Simulation summary

- SnClI (space group Pnma, no. 62): HSE06@PBE calculated band-gap energy 3.12 eV
- SnPbSe₂ (space group P1̄, no. 2): HSE06 hybrid DFT calculated band-gap energy 1.02 eV
- Al₃NiPt₂Hf₃ (space group P6̄2m, no. 189): HSE06 hybrid DFT calculated band-gap energy 0.00 eV
- Ni4Au2CuAgPb8 (space group C2/m): vdW-DF2 calculated band-gap energy 0.00 eV